First-principles data

According to CCSD(T)//ωB97X-D3(BJ), the gas-phase reaction CH3C(O)OH + Si(O)(OSiH3)3 → CH2C(O)OH + Si(OH)(OSiH3)3 (second reactant: a molecular model of a non-bridging oxygen, which is an Si-O radical; surface modeled: silica) (remark: not checked against measurements) has an enthalpy change of the reaction at 298 K of -103.0 kJ mol⁻¹. At the HISS level, a Si dangling bond backed by two C and one N near the nitrided SiO2/4H-SiC(11-20) interface (0.6 Å into the 4H-SiC from interface 1, total charge 0, reaction: Si• + H2 → Si-H + H) (remark: one path at one site in one model; the same calculation in HSE06 missed its lab check) shows a relative energy of the initial state (zero: separated neutral dangling bond and H2 gas molecule) of 0.18 eV, an energy at the top of the minimum-energy path relative to the unreacted neutral dangling bond and isolated H2 of 0.73 eV, a relative energy of the final state (zero: separated neutral dangling bond and H2 gas molecule) of 0.66 eV and a ΔE_rxn (separated reactants → separated products) of 0.51 eV. According to RPBE, a single Ru adatom on the Co(0001) surface alloy with 25 at.% Ni in the outermost layer (remark: the added element's arrangement is assumed) has a shortest adatom–Co bond length at the global-minimum site of 2.36 angstrom, a vertical adatom height in the most favourable adsorption site, referenced to the clean surface's outermost atom of 1.78 angstrom, an atoms-in-molecules (AIM) charge at the lowest-energy site of -0.11 e and a size of the adatom's Hirshfeld spin moment at its lowest-energy binding site of 2.05 Bohr magnetons. According to LAK + Landauer transport, substitutional Ta on the Mo site at the (112)[1-10] symmetric tilt grain boundary of C11b MoSi2 (2.44 solute atoms/nm²) (remark: the same calculation in r2SCAN missed its lab check on pure metals' clean boundaries; may not be converged; sensitive to the cell, as the crystal has few channels) has a ΔRA relative to the clean boundary of 22.6 fΩ m², a specific resistance of 39.0 fΩ m², an average reflection probability R of 81.9 % and a Landauer G/A of 0.02102 ×10¹⁵ S/m². According to HSE06, Pd on Zr's site in ZrO2 (Pca21) (with the pure elements as reservoirs) (remark: a hybrid suits this metal reservoir poorly; not checked against measurements) has an energy of defect formation with the Fermi level at the gap centre of 10.25 eV, a favoured charge state with the Fermi energy at the middle of the band gap of -2 e, a ΔE_f(q = +2) with the Fermi energy at the VBM of 9.41 eV, a ΔE_f(q = +1) with the Fermi energy at the VBM of 10.21 eV, a ΔE_f(q = 0) with the Fermi energy at the VBM of 11.09 eV and a ΔE_f(q = -1) with the Fermi energy at the VBM of 13.10 eV. At the scalar-relativistic r²SCAN level, a free pair of neutral phosphorus and gallium atoms (Φ = V/V_C, with V_C the bare-nucleus Coulomb repulsion, lowest electronic state found) (remark: not checked against measurements) shows a screening function Φ(R = 0.5 Å) of 0.0681, a screening function Φ(R = 0.6 Å) of 0.0463, a screening function Φ(R = 0.7 Å) of 0.0303, a screening function Φ(R = 0.8 Å) of 0.0202, a screening function Φ(R = 0.9 Å) of 0.0139 and a screening function Φ(R = 1 Å) of 0.00982. At the ωB97M-V/C-PCM//B3LYP-D4 level, the aqueous cleavage of the Si-O bond of SiH-O at a corner of the cage Si4O6, whose other corners bear H (a cluster model of hydrogen silsesquioxane) by acid hydrolysis with H3O⁺ (associative attack at 1 molar etchant, with 3 more water molecules included explicitly) (remark: this method missed its lab check; probably too high, as the hydronium must stay beside the bond) shows a complexation free energy at 25 °C (reactant complex minus separated reactants) of 38.2 kJ mol⁻¹, a ΔG_TS1 relative to the sum of the isolated reactants (Si–O bond making, T = 25 °C) of 72.6 kJ mol⁻¹, a free energy ΔG of the reaction intermediate referenced to infinitely separated reactants (adduct, 25 °C) of 64.1 kJ mol⁻¹, a ΔG‡ of TS2 (Si–O scission with 2 H transfers, 25 °C) measured from the separated reactants of 62.8 kJ mol⁻¹ and a ΔG(separated reactants → product complex) at 25 °C of -18.6 kJ mol⁻¹. At the r²SCAN+rVV10 level, SiMe3(NHSiMe3) adsorbed on α-cristobalite SiO2(101) with 4.9 single silanols per nm² (molecularly adsorbed at 0.61 per nm²) shows a surface distortion energy of 0.16 eV, a distortion energy of the adsorbate, E_dist,ads of 0.09 eV, an interaction energy of adsorbate and substrate frozen in their adsorbed geometries of -1.15 eV and a dispersion component of the adsorption energy from the nonlocal correlation functional of -0.46 eV. According to optB88-vdW//rev-vdW-DF2, the reaction Ru(dmbd)(CO)3* → Ru(CO)3* + dmbd* on Ru(0001) precovered with 10.1 H per nm² (1.59 nm² cell, dmbd: 2,3-dimethylbutadiene) (remark: the same calculation in rev-vdW-DF2 missed its lab check on clean surfaces' barriers; the search may have missed a lower arrangement of the layer; a lower path may have been missed; only an estimate, as no saddle converged) has a reaction barrier measured from the adsorbed reactant of 0.79 eV and a transition-state energy relative to the gas-phase reactant of -2.25 eV. At the r²SCAN level, the (021) twin boundary in C54 TiSi2 (with a the shortest axis and c the longest) (remark: not checked against measurements) shows a GB energy of 1.29 J/m² and an excess volume per unit area of 0.16 angstrom. According to transition-state theory on r²SCAN+rVV10, the reaction O-H* + MoO2Cl2 → O-MoO2Cl* + HCl at a full inhibitor layer of benzotriazole (bound by benzotriazole + OH* → C6H4N3* + H2O; 3.6 per nm²), less one molecule per cell, on OH-terminated amorphous Al2O3 (7.2 OH nm⁻²) (in-plane cell area 1.11 nm², pressure of the gas 10 Pa) (remark: not checked against measurements; one patch of a glass that a learned potential made; the slab has a lower form; with estimated vibrations) has a log10 of the site-normalized net reaction rate in s⁻¹ at 250 °C, with competing channels neglected of 2.2, a log10 of the site-normalized net reaction rate in s⁻¹ at 400 °C, with competing channels neglected of 1.4 and a log10 of the site-normalized net reaction rate in s⁻¹ at 550 °C, with competing channels neglected of 1.0. At the B2GP-PLYP-D3(BJ)//ωB97X-D3(BJ) level, the gas-phase dissociation WEtF5 → WEtF4 + F (remark: not checked against measurements) shows a BDE at 0 K of 4.26 eV.